{"compound": "H-elimination step cyclo[C(CHCH3)CHCHCHCH]* → cyclo[C(CHCH2)CHCHCHCH]* + H* on a CoAl(110) slab with Al/Co termination", "method": "harmonic transition-state theory on rev-vdW-DF2", "remark": "this method missed its lab check on barriers", "log10 of the forward rate constant in s⁻¹ at 200 °C": 10.9, "log10 of the forward rate constant in s⁻¹ at 300 °C": 11.1, "log10 of the forward rate constant in s⁻¹ at 400 °C": 11.3, "log10 of the reverse rate constant in s⁻¹ at 300 °C, per site at unit coverages": 5.6, "log10 of the reactive sticking coefficient at 300 °C": 0.0}
{"compound": "diamond-cubic Ge", "space_group": "Fd-3m, #227", "system": "migration of the Cr interstitial, path: the lowest for long-range travel, charge +1", "method": "GGA-PBEsol", "migration energy [eV]": 0.33}
{"compound": "monoclinic Ga2O3", "system": "Sb(Ga) defect, charge 0, on the Ga site with 6 O at 1.94 to 2.07 Å", "method": "r²SCAN", "average net Bader charge of 3 oxygen atoms at a distance of 2.1 Å from the defect centre [e]": -1.31, "Bader charge of one O atom 2.2 Å from the defect center [e]": -1.31, "average net Bader charge of 2 oxygen atoms at a distance of 2.4 Å from the defect centre [e]": -1.30, "average net Bader charge of 2 gallium atoms at a distance of 3.1 Å from the defect centre [e]": 2.00, "average net Bader charge of 2 gallium atoms at a distance of 3.2 Å from the defect centre [e]": 1.99, "average net Bader charge of 2 oxygen atoms at a distance of 3.3 Å from the defect centre [e]": -1.30}
{"compound": "heterobilayer with GaS on top of polar CuInP2S6", "system": "√3×√3 on 1×1 cells, rotated by 30°, the polar layer strained to fit, the polar layer's dipole towards GaS, which lies on its side with the Cu", "method": "HSE06 on r2SCAN+rVV10 geometries", "remark": "not checked against measurements", "computed band-gap energy [eV]": 2.69}
{"compound": "reaction Al(N(CH3)2)2(dmap)* → Al(N(CH3)2)2* + dmap* on Al/Ni-terminated NiAl(110)", "system": "dmap: 1-dimethylamino-2-propoxide", "method": "harmonic transition-state theory on r2SCAN+rVV10//rev-vdW-DF2", "remark": "the same calculation in rev-vdW-DF2 missed its lab check on barriers", "log10 of the forward rate constant in s⁻¹ at 200 °C": 1.9, "log10 of the forward rate constant in s⁻¹ at 300 °C": 4.0, "log10 of the forward rate constant in s⁻¹ at 400 °C": 5.5, "log10 of the reverse rate constant in s⁻¹ at 300 °C, per site at unit coverages": 6.2, "log10 of the reactive sticking coefficient at 300 °C": 0.0}
{"compound": "H-terminated Si(111) (one H per surface Si atom)", "system": "etch step (*Si)Si(OH)3 + HCl(g) → *SiH + SiCl(OH)3(g) (HCl breaking the last Si-Si back bond), 1.15 nm² cell", "method": "HSE06-D3(BJ)//r2SCAN+rVV10", "remark": "its k-points omit Γ, so the gap may be too wide", "lowest unoccupied eigenvalue of the reacted slab, referenced to the vacuum level, with no gas-phase products present [eV]": -3.42}
{"compound": "a rearranged form of amorphous SiO2 with OH, after adsorbing 0.7 HCl per nm²", "system": "1.45 nm² cell", "method": "RPBE//r2SCAN+rVV10", "remark": "one patch of a glass that a learned potential made", "change in the vacuum level from the unmodified surface, with potentials aligned deep in the slab [eV]": 0.28}
{"compound": "gas-phase reaction VO(OtBu)3 → VO(OH)(OtBu)2 + Me2C=CH2", "method": "transition-state theory on PBE0-D3(BJ)", "remark": "not checked against measurements", "log10(k∞/s⁻¹) at 200 °C": -9.9, "log10(k∞/s⁻¹) at 300 °C": -5.6, "log10(k∞/s⁻¹) at 400 °C": -2.6}
{"compound": "BuOH adsorbed on β-Si3N4(0001) with 6.0 F and 6.0 NH per nm²", "system": "coverage 0.67 per nm², intact", "method": "rev-vdW-DF2//r2SCAN+rVV10", "remark": "not checked against measurements", "adsorbate binding energy E_b (more negative = stronger binding) [eV]": -0.57}
{"compound": "single Ru adatom supported on a WSe2 monolayer sheet", "system": "unreacted with the surface", "method": "rev-vdW-DF2", "remark": "the same calculation in r2SCAN+rVV10 missed its lab check", "energy required to remove the adatom from the surface to vacuum as a free atom [eV]": 2.52}
{"compound": "bare ruthenium(0001)", "system": "reaction Ru(dmbd)(CO)3 → Ru(dmbd)(CO)2* + CO* (Ru(dmbd)(CO)3 = tricarbonyl(2,3-dimethylbutadiene)ruthenium) at a full inhibitor layer of butanethiol (bound by BuSH → C4H9S* + ½ H2; 5.7 per nm²), 1.57 nm² cell", "method": "rev-vdW-DF2//r2SCAN+rVV10", "remark": "not checked against measurements; other bonds change too; the inhibitors move aside, over an unknown barrier; the top may be a constrained point on the way into the layer", "apparent barrier (transition state vs. separated reactants) [eV]": 3.79}
{"compound": "alpha-Al2O3", "system": "Ir(Al) defect, net spin 3 μB at charge +3 and 2 μB at charge +2", "method": "DD-r2SCAN", "(3+/2+) charge transition level above the VBM [eV]": 0.97, "(3+/2+) charge transition level below the CBM [eV]": 9.17}
{"compound": "CHCHCHCCHCO(a) → CCHCHCCHCO(a) + H(a) on the Ir(111) facet", "method": "harmonic transition-state theory on optB88-vdW//rev-vdW-DF2", "remark": "the same calculation in rev-vdW-DF2 missed its lab check on barriers", "log10 of the forward rate constant in s⁻¹ at 200 °C": 9.0, "log10 of the forward rate constant in s⁻¹ at 300 °C": 9.9, "log10 of the forward rate constant in s⁻¹ at 400 °C": 10.5, "log10 of the reverse rate constant in s⁻¹ at 300 °C, per site at unit coverages": 8.5}
{"compound": "Au", "space_group": "Fm-3m, #225", "system": "O at a vacancy trap site, vacancies in equilibrium, under 1 bar each of H2O and H2, if no compound forms", "method": "PBEsol on rescaled r2SCAN geometries", "remark": "not checked against measurements", "log10 of the oxygen solubility (atoms per host atom) at 100 °C": -52.2, "log10 of the oxygen solubility (atoms per host atom) at 400 °C": -29.2, "log10 of the oxygen solubility (atoms per host atom) at 800 °C": -18.4}
{"compound": "SiHCH2CHCH2* → CH2CHCH2* + SiH* on Si-terminated PtSi(011) (b < a < c)", "method": "rev-vdW-DF2", "remark": "this method missed its lab check; the saddle has no imaginary mode on a rigid slab", "E_TS − E_IS, with the adsorbed reactant as initial state [eV]": 0.61}
{"compound": "gaseous V(O)Me3⁻", "system": "doublet, anion of: trimethyloxovanadium", "method": "ωB97X-D3(BJ)", "zero point energy (ZPE) [eV]": 2.875}
{"compound": "amorphous InGaZnO4 quenched at 3 K/ps", "system": "H atom (neighbours Zn at 1.78 Å (which has 3 O), In at 1.93 Å (5 O), Zn at 2.16 Å (4 O); nearest O at 2.55 and 2.56 Å) at an O vacancy holding one H (charge -1; as H on metal; the missing O was bonded to 2 In, 1 Ga and 1 Zn; nearest metals Zn at 1.7 Å, Ga at 1.7 Å, In at 2.0 Å, In at 2.3 Å and Zn at 3.2 Å)", "method": "r²SCAN", "remark": "such values missed their lab check, which had only other elements; a learned potential made the glass; it may ionize in a larger cell; metals trap two of the electrons, and in HSE06 such forms are almost never as stable as charge +1", "C_Q(²H) [MHz]": 0.052, "asymmetry parameter η of the electric field gradient tensor": 0.23}
{"compound": "HfSiO4", "space_group": "I41/amd", "system": "interstitial H, net spin 1 μB at charge 0 and 0 μB at charge -1", "method": "HSE", "remark": "one charge is never the lowest (negative U)", "acceptor ionization energy (0/-) [eV]": 3.40, "(0/-) charge transition level below the CBM [eV]": 3.84}
{"compound": "HCl* on the Ni-terminated δ-Ni2Si(100) surface (axes b < a < c)", "method": "RPBE//rev-vdW-DF2", "remark": "the same calculation in rev-vdW-DF2 missed its lab check on binding energies; some starts fell apart, so it may be short-lived", "adsorption Gibbs free energy ΔG_ads(T, p) at T = 200 °C and p = 10 Pa, harmonic approximation [eV]": 0.87, "adsorption Gibbs free energy ΔG_ads(T, p) at T = 300 °C and p = 10 Pa, harmonic approximation [eV]": 1.07, "adsorption Gibbs free energy ΔG_ads(T, p) at T = 400 °C and p = 10 Pa, harmonic approximation [eV]": 1.26}
{"compound": "(001) face of bare monoclinic HfO2", "system": "ordered monolayer of the thiol C10H5F17S (R-SH → RS* + H*, R = 1H,1H,2H,2H-perfluorodecyl, H* on a surface anion), 3.79 molecules per nm², 1 per cell", "method": "rev-vdW-DF2", "remark": "this kind of calculation missed its lab check; such changes were mostly too negative", "work function change upon coating (vacuum level shift, no band bending) [eV]": 0.35}
{"compound": "SiBCN glass (H atomic fraction 8%, model stoichiometry Si28B24N54C8H10)", "system": "reaction Si-C + HBr → Si-Br + H-C of one molecule with one Si-C bond, at one 1.93 Å bond picked for a low transition state, with the attacked Si bonded to 3 N and 1 C, and the leaving C to 2 B and 2 Si at angles of 95°, 112° and 129° to the bond", "method": "rev-vdW-DF2 on r2SCAN+rVV10 geometries", "remark": "the same calculation in r2SCAN+rVV10 missed its lab check on reaction energies; the glass is a bond-switching model; this glass's gap and easiest reactions may be those of defects", "ΔE_r with respect to the isolated gas molecule and the empty glass host (exothermic if < 0) [eV]": -0.03}
{"compound": "3C-SiC", "system": "Cd(C) defect, charge +1, 3 unpaired electrons, no free-carrier scattering, 1e20 defects/cm³", "method": "HSE06 (partly with r2SCAN force constants) + T-matrix and Boltzmann transport", "remark": "the same calculation in r2SCAN missed its lab check on dopants that give free carriers; leaves out scattering by the defect's spin or reorientation; may not be converged in the phonon mesh; from a small supercell, whose images affect the defect strongly", "LTC at 300 K with the defect modelled solely by its mass difference ΔM [W/mK]": 203}
{"compound": "C", "space_group": "Fd-3m", "system": "As on C's site next to interstitial H, charge 0, C3v symmetry, local vibrational mode: the 2nd highest of 2, 2-fold degenerate", "method": "HSE06 at r2SCAN's lattice", "ν_harm [cm^-1]": 1914}
{"compound": "gas-phase DEA reaction GeClBr + e⁻ → GeCl + Br⁻", "method": "B2GP-PLYP-D3(BJ)//ωB97X-D3(BJ)", "remark": "not checked against measurements", "thermodynamic energy threshold E_thr at 0 K [eV]": 0.23}
{"compound": "a Si vacancy near the interface of SiO2 on 4H-SiC(11-20)", "system": "6.8 Å into the 4H-SiC from interface 2, at a site bonded to 4 C, Fermi level at the VBM of 4H-SiC, against Si", "method": "HISS", "remark": "one site in one model; the defect moves or rebonds away from this site; not checked against measurements", "E_f (q = +2) [eV]": 4.15, "E_f (q = +1) [eV]": 5.64, "E_f (q = 0) [eV]": 7.98}
{"compound": "amorphous In-Zn-O with In:Zn = 1:3", "system": "Zn atom (with a share of the trapped electrons; neighbours O at 1.98, 2.01 and 2.01 Å; nearest metal Zn at 2.45 Å; 2.57 Å from the defect) at interstitial H (charge -1; as a hydroxyl; nearest metals Zn at 2.3 Å, Zn at 2.5 Å, Zn at 2.6 Å, In at 2.7 Å and Zn at 3.0 Å)", "method": "r²SCAN", "remark": "a learned potential made the glass; it may ionize in a larger cell; metals trap two of the electrons, and in HSE06 such forms are almost never as stable as charge +1", "change in s-orbital occupation in the atomic sphere relative to the same atom in the defect-free structure": 0.10}
{"compound": "Ta on W's site in amorphous W4N", "system": "mean over sites", "method": "PBEsol on r2SCAN geometries", "remark": "not checked against measurements; a learned potential made the glass", "ΔE_sub, reference: bulk Ta, bulk W [eV]": -0.39}
{"compound": "hydroxylated monoclinic ZrO2(-111), with 4.5 bridging OH per nm²", "system": "surface O atom (bonded to H and Zr; accepting an H bond from O; 0.8 Å above the adsorbate-free surface's top heavy atom) beside intact adsorbed iPrOH, coverage 0.75 per nm²", "method": "r2SCAN on r2SCAN+rVV10 geometries", "remark": "a bond of the surface opens", "Q_Bader of O (ground state) [e]": -1.32, "q_Bader(O) with the core hole (hole charge included) [e]": -0.81}
{"compound": "antipolar orthorhombic (Pbca) ZrO2 with Sc on 6.25% of the cation sites and compensating vacancies on 1.56% of the O sites", "system": "clamped to the polar phase's (001) plane at +3% biaxial strain, in its own lowest orientation, one quasi-random Zr30Sc2O63 cell", "method": "HSE06 on r2SCAN+rVV10 geometries", "remark": "not checked against measurements", "relative energy (polar Pca2_1 film = 0) [meV per formula unit]": -10.3}
{"compound": "CrB-type CaSi", "system": "(011) top surface, current along [100], single crystal with fully diffuse surfaces", "method": "r2SCAN + a Boltzmann size-effect model", "remark": "not checked against measurements; its bulk resistivity comes from a calculation that missed its lab check", "ρ(295 K) of a square wire, w = h = 5 nm [μΩ cm]": 91.6, "ρ(295 K) of a square wire, w = h = 10 nm [μΩ cm]": 65.7, "ρ(295 K) of a square wire, w = h = 20 nm [μΩ cm]": 52.3}
{"compound": "Si replacing Ti at the (011) twin boundary of C54-type TiSi2", "system": "0.88 solute atoms per nm², with a the shortest axis and c the longest", "method": "LAK + Landauer transport", "remark": "the same calculation in r2SCAN missed its lab check on pure metals' clean boundaries; may not be converged", "additional specific resistance due to the solute [fΩ m²]": 0.182, "AR [fΩ m²]": 0.996, "mean electron reflectance [%]": 38.0, "G/A (Landauer) [×10¹⁵ S/m²]": 0.3816}
{"compound": "P-substituted 4H-SiC (P63mc, 2.78% of Si atoms replaced, dopant density 1.3×10²¹ cm⁻³)", "system": "periodic array of neutral dopants, site beside 4 C (quasi-cubic), at the undoped r2SCAN lattice, site symmetry 3m, no spin-orbit coupling", "method": "r²SCAN", "remark": "not checked against measurements; another form is close in energy, and other methods may prefer it", "E_V(doped) − E_V(undoped) with the host cores aligned [eV]": -0.041, "remaining spectral weight at the top of the valence band [%]": 98, "phosphorus character of the valence band edge [%]": 0.5, "shift of the conduction band minimum on doping, referenced to the host atomic cores [eV]": -0.062, "Bloch character retained by the conduction band edge [%]": 99, "P share of the CB edge [%]": 5.0}